DD-r²SCAN gives a defect pair of H in an interstitial position and H in an interstitial position in tetragonal HfO₄Si (I4₁/amd, #141) (lowest-energy configuration for each charge state) (remark: the pair may not be bound; not checked against measurements) a minimum eigenvalue of the elastic dipole tensor P(q = +2), electron chemical potential at the VBM (positive for a defect that expands the host) of -0.1 eV, an intermediate principal double-force moment of the defect (elastic dipole, positive = expansive), charge +2, Fermi level at the top of the valence band of 6.6 eV and a P_max(q = +2, EF = E_VBM), largest eigenvalue of the elastic dipole tensor (positive = expansion) of 12.9 eV.

DFT-r2SCAN gives Sn on Si's site in B20 CoSi (P213) (remark: not checked against measurements) a minimum principal component of the elastic dipole tensor (positive = expansive) of 13.6 eV, an intermediate eigenvalue of the elastic dipole tensor (positive for lattice expansion) of 13.6 eV and a largest principal value of the elastic dipole tensor (positive for lattice expansion) of 18.4 eV.

RPBE predicts that Zr on the Ta site in θ-NTa (remark: a doubtful electronic state; not checked against measurements) has a minimum principal component of the elastic dipole tensor (positive = expansive) of 5.6 eV, an intermediate eigenvalue of the elastic dipole tensor (positive for lattice expansion) of 6.5 eV and a largest principal value of the elastic dipole tensor (positive for lattice expansion) of 6.5 eV.

DFT-r2SCAN gives B on Si's site next to N on C's site in 3C-SiC (F-43m) (in its lowest form at each charge) (remark: not checked against measurements) an algebraically smallest eigenvalue of Pij, the elastic dipole tensor, in the 0 charge state (positive if the crystal expands) of -15.0 eV, a middle principal value of the elastic dipole tensor Pij at q = 0 (positive = expands the crystal) of -15.0 eV and a highest principal component of the elastic dipole tensor, P_max (charge state 0, positive for expansion of the host) of 0.0 eV.

DFT-r2SCAN predicts that O on the As site in AsGa (lowest-energy configuration for each charge state) has a minimum eigenvalue of the elastic dipole tensor P(q = +1), electron chemical potential at the VBM (positive for a defect that expands the host) of -9.5 eV, an intermediate principal double-force moment of the defect (elastic dipole, positive = expansive), charge +1, Fermi level at the top of the valence band of -9.5 eV and a P_max(q = +1, EF = E_VBM), largest eigenvalue of the elastic dipole tensor (positive = expansion) of 1.0 eV.

DFT-r2SCAN gives a defect pair of B on the Al site and C on the N site in AlN (lowest-energy configuration for each charge state) (remark: not checked against measurements) a minimum eigenvalue of the elastic dipole tensor P(q = +2), electron chemical potential at the VBM (positive for a defect that expands the host) of -14.4 eV, an intermediate principal double-force moment of the defect (elastic dipole, positive = expansive), charge +2, Fermi level at the top of the valence band of -9.7 eV and a P_max(q = +2, EF = E_VBM), largest eigenvalue of the elastic dipole tensor (positive = expansion) of 20.0 eV.

DD-r²SCAN predicts that F on O's site next to N on O's site in MgO (Fm-3m) (in its lowest form at each charge) (remark: not checked against measurements) has an algebraically smallest eigenvalue of Pij, the elastic dipole tensor, in the 0 charge state (positive if the crystal expands) of 5.5 eV, a middle principal value of the elastic dipole tensor Pij at q = 0 (positive = expands the crystal) of 5.7 eV and a highest principal component of the elastic dipole tensor, P_max (charge state 0, positive for expansion of the host) of 6.1 eV.

DFT-HSE06 gives Li on the In site in bixbyite In₂O₃ (lowest-energy configuration for each charge state) (remark: not checked against measurements) an algebraically smallest eigenvalue of Pij, the elastic dipole tensor, in the 0 charge state (positive if the crystal expands) of -9.3 eV, a middle principal value of the elastic dipole tensor Pij at q = 0 (positive = expands the crystal) of -1.6 eV and a highest principal component of the elastic dipole tensor, P_max (charge state 0, positive for expansion of the host) of 1.9 eV.

DFT-r2SCAN gives Y on the Ni site in CaF2-type NiSi₂ (remark: not checked against measurements) a minimum principal component of the elastic dipole tensor (positive = expansive) of 6.4 eV, an intermediate eigenvalue of the elastic dipole tensor (positive for lattice expansion) of 32.2 eV and a largest principal value of the elastic dipole tensor (positive for lattice expansion) of 32.2 eV.

DFT-HSE06 predicts that N in an interstitial position in monoclinic HfO₂ (P2₁/c, #14) (at the energy minimum of the migration path) (remark: not checked against measurements) has a minimum eigenvalue of the elastic dipole tensor P(q = +3), electron chemical potential at the VBM (positive for a defect that expands the host) of 5.9 eV, an intermediate principal double-force moment of the defect (elastic dipole, positive = expansive), charge +3, Fermi level at the top of the valence band of 13.9 eV and a P_max(q = +3, EF = E_VBM), largest eigenvalue of the elastic dipole tensor (positive = expansion) of 17.9 eV.

DFT-r2SCAN gives a defect pair of a missing Ga atom and H in an interstitial position in GaN (lowest-energy configuration for each charge state) (remark: not checked against measurements) a minimum eigenvalue of the elastic dipole tensor P(q = -2), electron chemical potential at the VBM (positive for a defect that expands the host) of -0.9 eV, an intermediate principal double-force moment of the defect (elastic dipole, positive = expansive), charge -2, Fermi level at the top of the valence band of 1.0 eV and a P_max(q = -2, EF = E_VBM), largest eigenvalue of the elastic dipole tensor (positive = expansion) of 6.3 eV.

DFT-HSE06 gives a defect pair of Si on the Al site and H in an interstitial position in sapphire (Al₂O₃) (lowest-energy configuration for each charge state) (remark: not checked against measurements) an algebraically smallest eigenvalue of Pij, the elastic dipole tensor, in the 0 charge state (positive if the crystal expands) of 0.4 eV, a middle principal value of the elastic dipole tensor Pij at q = 0 (positive = expands the crystal) of 7.1 eV and a highest principal component of the elastic dipole tensor, P_max (charge state 0, positive for expansion of the host) of 24.4 eV.

DD-r²SCAN gives a defect pair of a missing O atom and a missing Sc atom in cubic O₃Sc₂ (lowest-energy configuration for each charge state) (remark: the supercell may bias an open shell's anisotropy; not checked against measurements) a minimum eigenvalue of the elastic dipole tensor P(q = -2), electron chemical potential at the VBM (positive for a defect that expands the host) of 4.8 eV, an intermediate principal double-force moment of the defect (elastic dipole, positive = expansive), charge -2, Fermi level at the top of the valence band of 6.8 eV and a P_max(q = -2, EF = E_VBM), largest eigenvalue of the elastic dipole tensor (positive = expansion) of 12.1 eV.

DFT-HSE06 gives Cu on the In site in InP (lowest-energy configuration for each charge state) an algebraically smallest eigenvalue of Pij, the elastic dipole tensor, in the 0 charge state (positive if the crystal expands) of -9.0 eV, a middle principal value of the elastic dipole tensor Pij at q = 0 (positive = expands the crystal) of -9.0 eV and a highest principal component of the elastic dipole tensor, P_max (charge state 0, positive for expansion of the host) of -3.3 eV.

DFT-HSE06 gives a defect pair of Li on the Zn site and Sn on the In site in monoclinic GaInO₄Zn (P2/m, #10) (ordered cations, ground-state configuration in each charge state) (remark: the pair may not be bound; the supercell may bias an open shell's anisotropy; not checked against measurements) a minimum eigenvalue of the elastic dipole tensor P(q = +2), electron chemical potential at the VBM (positive for a defect that expands the host) of -3.7 eV, an intermediate principal double-force moment of the defect (elastic dipole, positive = expansive), charge +2, Fermi level at the top of the valence band of 0.4 eV and a P_max(q = +2, EF = E_VBM), largest eigenvalue of the elastic dipole tensor (positive = expansion) of 9.9 eV.

DFT-r2SCAN gives a defect pair of H in an interstitial position and H in an interstitial position in monoclinic ordered Hf₀.₅Zr₀.₅O₂ (Pc, #7) (ordered alloy, ground-state structure in each charge state) (remark: the pair may not be bound; not checked against measurements) a minimum eigenvalue of the elastic dipole tensor P(q = +2), electron chemical potential at the VBM (positive for a defect that expands the host) of -0.8 eV, an intermediate principal double-force moment of the defect (elastic dipole, positive = expansive), charge +2, Fermi level at the top of the valence band of 8.2 eV and a P_max(q = +2, EF = E_VBM), largest eigenvalue of the elastic dipole tensor (positive = expansion) of 8.9 eV.